Computed values

Crystal	Symmetry	System	Theory	Formation energy [eV]
Sr2PdPt3Sb4	P-4m2	neutral Pd-on-Sb antisite (site 3 of 3), 30-atom cell, from the pure elements	PBEsol	1.88
ordered In₀.₆Ga₀.₄As₀.₆Sb₀.₄	I4̄m2	neutral vacant In site (Va_In) (next to 4 As), 30-site supercell, all Δμ = 0 relative to the elemental phases	r²SCAN+D4	3.55
ScZnIn	P6₃mc	neutral native Zn interstitial (Znᵢ), 36-site supercell, all Δμ = 0 relative to the elemental phases	PBEsol	1.02
TiTa₃Co₇Cu	P3m1	neutral vacant Co site (Va_Co) (next to 6 Co), 36-site supercell, all Δμ = 0 relative to the elemental phases	PET-OMat-S (machine-learned potential)	2.04